First-principles data

[PET-MAD-S 1.6 (machine-learned potential)] monoclinic AlGa4NP4 (Cm): shear modulus (Hill average) = 57.89 GPa, Young's modulus (Hill average) = 143.2 GPa, highest zone-centre vibration of the computed cell = 637.4 cm⁻¹, energy of mixing from Ga5NP4 and Al5NP4 in the Imm2 structure = -12.57 meV/atom, Poisson's ratio (Hill average) = 0.237, Vickers hardness (empirical estimate) = 8.741 GPa
[DFT-HSE06] rhombohedral CSc3 (R-3m), (11-20) surface, 9.8 Å thick layer: density of states within about 0.2 eV of the Fermi level = 0.620 states/eV per atom
[EAM (force field)] orthorhombic NiPdTi2 (Cmmm) (remark: doubtful: it relaxed to a cell whose proportions differ from the given one's by over 8%): elastic constant C44 = 81.28 GPa, Poisson's ratio (Hill average) = 0.386, longitudinal speed of sound in a polycrystal = 4.922 km/s, transverse speed of sound in a polycrystal = 2.124 km/s, elastic Debye temperature = 286.9 K
[r2SCAN+D3(BJ)] Mg2Rh3In (Cmmm), (010) surface, 13.2 Å film: work function = 4.35 eV
[DFT-HSE06] monoclinic B2NbZr (C2), substitutional N impurity at the B site (N_B) (9-fold site), 1 of 14 replaced: substitution energy = 1.39 eV
[DFT-r2SCAN] MnAu14Ge (Amm2), neutral Au vacancy (site 7 of 7), 32-atom cell, from the pure elements: formation energy = 0.33 eV
[DFT (LDA)] tetragonal GaMgRu (I4mm), (1 1 0) surface, 11.2 Å thick layer: work function = 4.45 eV
[MACE-MPA-0 (machine-learned potential)] rhombohedral AlAs2Ga4P3 (R3m): lowest optical phonon at the zone centre (negative if imaginary) = 47.96 cm⁻¹
[SG4] monoclinic LaRhSr2 (Cm): density of states within about 0.4 eV of the Fermi level = 0.847 states/eV per atom
[TASK] rhombohedral HfS3Se3TiZr (R3): onset of strong absorption (10 per μm) = 1.591 eV, reflectance at 589 nm = 37.11 %, refractive index at 589 nm = 3.814, extinction coefficient at 589 nm = 1.041, refractive index at 193 nm = 1.980, extinction coefficient at 193 nm = 1.542
[TASK] tetragonal Au2ScY2 (P4/mbm), neutral O interstitial (O_i), supercell of 30 atoms: density of states within about 0.4 eV of the Fermi level = 0.916 states/eV per atom
[OFR2] monoclinic CuFe2Hf2 (C2/c) (remark: doubtful: it includes the strain energy of another functional's geometry): formation energy = -0.09 eV/atom
[BLYP] CaAuBi (R-3m), neutral Au-on-Bi antisite, 24-atom cell, from the pure elements (remark: doubtful: it includes the strain energy of another functional's geometry): formation energy = 0.20 eV
[DFT-PBEsol] eta-Ta2N3 (Pnma): formation energy = -1.22 eV/atom
[r2SCAN0] monoclinic CaRb2Se4Th (P2/m): calculated widest gap near the Fermi level = 3.711 eV, calculated gap between filled and empty levels = 3.711 eV
[vdW-DF3-opt1] orthorhombic Rh5Ti (Cmmm), (1 0 0) surface, 3.8 Å thick layer: calculated band gap = 0.00 eV
[r2SCAN+D3(BJ)-ATM+SOC] tetragonal Ta3VW4 (P4/mmm), (1 1 0) surface, 4.5 Å thick layer (remark: doubtful: it includes the strain energy of another functional's geometry): surface energy = 3.36 J/m2
[rVV10] 4H-S2Sn (P6_3mc), substitutional As impurity at the Sn site (As_Sn), 1 of 8 replaced: substitution energy = 1.55 eV
[rVV10] trigonal CrGa2S4 (P-3m1), 2D sheet, 1 monolayer: cleavage energy = 0.40 J/m2
[DFT-r2SCAN] 2H-CSi (P6_3mc), substitutional Se impurity at the C site (Se_C), 1 of 36 replaced (remark: doubtful: the moment doesn't fit the electron count, so bands are partly filled on this k-mesh): net spin moment of the cell = 1.112 μB, largest spin moment on one atom = 0.035 μB
[r2SCAN+rVV10] tetragonal AgScY2 (P4/mmm), (1 1 0) surface, 4.9 Å thick layer: work function = 2.88 eV
[DFT-PBEsol] orthorhombic SnZn2Zr5 (Fmmm), neutral missing Sn atom (v_Sn), supercell of 32 atoms: density of states within about 0.4 eV of the Fermi level = 1.331 states/eV per atom
[DFT-PBEsol] Zr2TiNbN4 (P4mm), Cl substituting for N (next to 4 Nb, 1 Ti and 1 Zr), 1 in 16: substitution energy = 4.21 eV
[DFT-HSE06] HfCo5 (F-43m), Rh substituting for Co (16-fold site), 1 in 20 (remark: doubtful: it includes the strain energy of another functional's geometry): substitution energy = -1.34 eV